Computed values

With r²SCAN+rVV10, we obtain for the reaction Mo(CO)6 → Mo(CO)5* + CO* at a full inhibitor layer of 2,2,6,6-tetramethyl-3,5-heptanedione (enol) (bound by Hthd → C11H19O2* + ½ H2; 1.3 per nm²) on bare W(110) slab (1.48 nm² cell) (remark: not checked against measurements; from a constrained structure, not a true saddle; the top may be a constrained point on the way into the layer) a transition-state energy relative to the separated reactants of 0.55 eV and a ΔETS, inhibited minus uninhibited surface, each at its best site of 6.15 eV.
Calculations on the reaction [C4H12NSi]* + Ru(tmm)(CO)3 → [C4H12NSi]Ru(tmm)(CO)2* + CO (Ru(tmm)(CO)3 = tricarbonyl(trimethylenemethane)ruthenium) at a full inhibitor layer of bis(dimethylamino)dimethylsilane (bound by SiMe2(NMe2)2 + H* → SiC4H12N* + C2H7N; 1.7 per nm²), less one molecule per cell, on amorphous HfO2 with 6.7 OH per nm² (1.19 nm² cell) with HSE06-D3(BJ)//r²SCAN+rVV10 (remark: not checked against measurements; an unconfirmed saddle; one patch of a glass that a learned potential made) yield a transition-state energy relative to the separated reactants of 1.59 eV and an activation barrier relative to the adsorbed state of 2.65 eV.
With r²SCAN+rVV10, we obtain for the reaction [C5H7O2]* + MoCl5 → Cl* + [C5H7O2]MoCl4* at a full inhibitor layer of acetylacetone (enol) (bound by Hacac + OH* → C5H7O2* + H2O; 2.0 per nm²) on a-TiO2 slab with 4.1 surface OH per nm² (1.46 nm² cell) (remark: not checked against measurements; from a constrained structure, not a true saddle; one patch of a glass that a learned potential made; the constraint may raise the top) a transition-state energy relative to the separated reactants of -0.59 eV and an activation barrier relative to the adsorbed state of 0.30 eV.
Calculations on the reaction Ru(tmm)(CO)3 → C7H5O3Ru* + H* (by C-H scission; Ru(tmm)(CO)3 = tricarbonyl(trimethylenemethane)ruthenium) at a full inhibitor layer of methanesulfonic acid (bound by MeSO3H → CH3SO3* + ½ H2; 5.7 per nm²), less one molecule per cell, on bare Ru(0001) slab (1.57 nm² cell) with rev-vdW-DF2//r²SCAN+rVV10 (remark: not checked against measurements; the inhibitors move aside, over an unknown barrier) yield a transition-state energy relative to the separated reactants of 1.94 eV, an activation barrier relative to the adsorbed state of 2.49 eV, a ΔETS, inhibited minus uninhibited surface, each at its best site of 4.98 eV and a ΔEr for forming the adsorbed products from the non-interacting reactants of 1.51 eV.
With ωB97M-V//r²SCAN+rVV10, we obtain for the reaction [C5H9O2]* + Ru(tmm)(CO)3 → [C5H9O2]Ru(tmm)(CO)2* + CO (Ru(tmm)(CO)3 = tricarbonyl(trimethylenemethane)ruthenium) at a full inhibitor layer of pivalic acid (bound by tBuCOOH + OH* → C5H9O2* + H2O; 0.7 per nm²) on methylated a-SiO2 slab modeling SiOCH, bearing 2.8 Si-CH3 groups and 1.4 OH groups per nm² (1.45 nm² cell) (remark: not checked against measurements; an unconfirmed saddle; one patch of a glass that a learned potential made; the slab may have a lower form) a transition-state energy relative to the separated reactants of 1.31 eV and an activation barrier relative to the adsorbed state of 1.90 eV.
With optB88-vdW//r²SCAN+rVV10, we obtain for the reaction [C6H6N]* + Mo(MeCp)(CO)2(NO) → [C6H6N]Mo(MeCp)(CO)(NO)* + CO (Mo(MeCp)(CO)2(NO) = dicarbonyl(methylcyclopentadienyl)(nitrosyl)molybdenum) at a full inhibitor layer of aniline (bound by aniline + OH* → C6H6N* + H2O; 4.5 per nm²), less one molecule per cell, on a-Al2O3 slab with 7.2 surface OH per nm² (1.11 nm² cell) (remark: not checked against measurements; an unconfirmed saddle; one patch of a glass that a learned potential made; the slab has a lower form) a transition-state energy relative to the separated reactants of 1.37 eV and an activation barrier relative to the adsorbed state of 2.20 eV.
Calculations on the reaction AsH3(g) → AsH2* + H* (dissociative adsorption) at the two atoms of one dimer (bare Ge and bare Ge) on clean Si(001)-2×1 (2.36 nm² cell) with r²SCAN+rVV10 (remark: this method missed its lab check on barriers) yield a transition-state energy relative to the separated reactants of -0.17 eV and a backward reaction barrier of 1.68 eV.
Calculations on the reaction N-H* + Ru(tmm)(CO)3 → N-Ru(CO)3(tmm·H)* (Ru(tmm)(CO)3 = tricarbonyl(trimethylenemethane)ruthenium) at a full inhibitor layer of benzotriazole (bound by benzotriazole + NH2* → C6H4N3* + NH3; 3.4 per nm²) on amorphous Si3N4 with 4.3 NH2 and 4.3 NH per nm² (1.16 nm² cell) with r²SCAN+rVV10 (remark: not checked against measurements; a higher saddle may lie on the way; from a constrained structure, not a true saddle; its edge-sharing tetrahedra may be unusually reactive; one patch of a glass that a learned potential made; the slab has a lower form; the true top may be higher) yield a transition-state energy relative to the separated reactants of 2.31 eV, an activation barrier relative to the adsorbed state of 2.92 eV and a ΔETS, inhibited minus uninhibited surface, each at its best site of 1.94 eV.
With r²SCAN+rVV10, we obtain for the reaction Hf(NMe2)4 → C8H23HfN4* + H* (by C-H scission; Hf(NMe2)4 = tetrakis(dimethylamido)hafnium) at a full inhibitor layer of pyridine (bound by pyridine → C5H4N* + ½ H2; 4.6 per nm²), less one molecule per cell, on bare Mo(110) slab (1.54 nm² cell) (remark: not checked against measurements) a transition-state energy relative to the separated reactants of 0.27 eV, an activation barrier relative to the adsorbed state of 0.99 eV, a ΔETS, inhibited minus uninhibited surface, each at its best site of 3.52 eV and a ΔEr for forming the adsorbed products from the non-interacting reactants of -0.33 eV.
Calculations on the reaction B-O + NH3 → B-NH2 + H-O of one molecule with one B-O bond in borophosphosilicate glass with three B and two P to 14 Si (modelled as Si28B6P4O75) (mean over 3 typical bonds) with rev-vdW-DF2 on r²SCAN+rVV10 geometries (remark: barely checked against measurements; the glass is a bond-switching model; probably about 0.2 eV too low, to judge by coupled cluster on molecules) yield a relative TS energy ΔETS (w.r.t. the gas-phase reactant and guest-free glass) of 0.96 eV.
Calculations on the reaction [C4H10O3P]H* + HfCl4 → [C4H10O3P]HfCl3* + HCl at a full inhibitor layer of butylphosphonic acid (bound by BuPO3H2 + OH* → PC4H10O3* + H2O; 4.5 per nm²) on hydroxylated monoclinic ZrO2(-111) with 4.5 bridging OH nm⁻² (1.33 nm² cell) with HSE06-D3(BJ)//r²SCAN+rVV10 (remark: not checked against measurements; an unconfirmed saddle; the reference layer relaxed to a lower form) yield a transition-state energy relative to the separated reactants of 0.12 eV and an activation barrier relative to the adsorbed state of 1.53 eV.
Calculations on the reaction Hf(NEtMe)4 → C12H31HfN4* + H* (by C-H scission; Hf(NEtMe)4 = tetrakis(ethylmethylamido)hafnium) at a full inhibitor layer of 3-hexyne (bound by hexyne → C6H9* + ½ H2; 2.7 per nm²) on bare Cu(111) slab (1.48 nm² cell) with optB88-vdW//r²SCAN+rVV10 (remark: not checked against measurements; an unconfirmed saddle; the inhibitors move aside, over an unknown barrier) yield a transition-state energy relative to the separated reactants of 0.61 eV, an activation barrier relative to the adsorbed state of 1.64 eV and a ΔETS, inhibited minus uninhibited surface, each at its best site of 1.53 eV.